trigonal CuNiTe<sub>2</sub> [P-3m1], (10-10) slab, 3.6 Å slab; GGA-PBE; work function φ: 4.52 eV
HgTiN2 [P3m1], (11-20) surface, 6.9 Å film; AM05; computed E<sub>g</sub>^dir: 1.641 eV
L12 TiZn<sub>3</sub> [Pm-3m], (1 1 1) slab, 4.5 Å slab; optB86b-vdW (remark: doubtful: it includes the strain energy of another functional's geometry); specific surface energy: 1.44 J m-2
trigonal InGa<sub>5</sub>P<sub>5</sub>Sb [P3m1], neutral phosphorus antisite on the gallium site (PGa) (site 4 of 5), 36-atom host supercell; DFT-LDA; computed E<sub>LUMO</sub> − E<sub>HOMO</sub>: 0.000 eV
trigonal Pt<sub>3</sub>S<sub>2</sub>Se<sub>4</sub> [P-3m1], neutral vacancy on the selenium sublattice (VSe) (site 2 of 2), 36-atom host supercell; GFN1-xTB (tight binding); DOS near E<sub>F</sub> (about ±0.4 eV): 0.349 states/eV per atom
cubic Ti<sub>3</sub>CrN<sub>4</sub> [Pm-3m]; LAK; DOS near E<sub>F</sub> (about ±0.4 eV): 0.402 states/eV per atom; spin polarization ratio near the Fermi energy: -2.25 %; max. atomic spin moment m<sub>s</sub>: 2.667 μ_B
Ni2CuZn3 [P4/mmm]; MACE-MPA-0 (machine-learned potential); G<sub>H</sub>: 48.35 GPa; Young's modulus (Voigt–Reuss–Hill average): 129.3 GPa; elastic modulus C<sub>11</sub>: 191.4 GPa; elastic modulus C<sub>12</sub>: 75.69 GPa; elastic modulus C<sub>13</sub>: 126.1 GPa; elastic modulus C<sub>33</sub>: 153.9 GPa
ZrTiSi2Ge2 [P2], W substituting for Zr (next to 6 Ge and 4 Si), 1 in 4; PET-MAD-S 1.6 (machine-learned potential); ΔE<sub>sub</sub>: 1.14 eV
tetragonal Ti<sub>4</sub>CN<sub>3</sub> [P4/mmm], (1 1 0) slab, 6.3 Å slab; GGA-PBEsol; DOS near E<sub>F</sub> (about ±0.2 eV): 0.338 states/eV per atom
trigonal Ga<sub>2</sub>AlN<sub>3</sub> [P3m1], (11-20) slab, 8.0 Å slab; WC; conduction band minimum below the vacuum level: 3.92 eV
baddeleyite-type TaNO; PW91 (remark: doubtful: it includes the strain energy of another functional's geometry); formation energy per atom: -1.99 eV/atom
HfZr2Ti2N5 [C2/m], neutral Ti vacancy, 30-atom cell, from the pure elements; PET-OMat-S (machine-learned potential); E<sub>form</sub>: 2.59 eV
tetragonal BaSrNbTiO<sub>6</sub> [P4/nmm]; MACE-MPA-0 (machine-learned potential); elastic modulus C<sub>44</sub>: 80.32 GPa; maximum zone-centre vibrational frequency of the computational cell: 704.6 cm-1
InSb, (1 1 0) slab, 11.4 Å slab; GGA-PBE; ionisation energy: 4.44 eV [lab value: ionisation energy = 4.77 eV (single crystal, (110) face, photoelectric threshold)]
orthorhombic Hf<sub>3</sub>CN<sub>2</sub> [Immm], (0 0 1) slab, 4.8 Å slab; r2SCAN meta-GGA; work function φ: 2.82 eV
trigonal SnSi<sub>4</sub>C<sub>5</sub> [P3m1], neutral fluorine interstitial (F<sub>i</sub>), 30-atom host supercell; GGA-PBEsol; max. displacement of host atoms: 0.135 angstrom